| Compound | Space group | Method | Remark | Bulk modulus [GPa] |
|---|---|---|---|---|
| ScSb<sub>3</sub>Se<sub>4</sub>Te<sub>2</sub> | Pm | rVV10 | - | 36 |
| Cs<sub>4</sub>K<sub>3</sub>RbTe<sub>4</sub> | P-43m | MACE-MPA-0 (machine-learned potential) | - | 12 |
| MgCuNiAl | F-43m | PET-OMat-S (machine-learned potential) | - | 109 |
| PtTeCl<sub>2</sub> | P-1 | rev-vdW-DF2 | doubtful | 41 |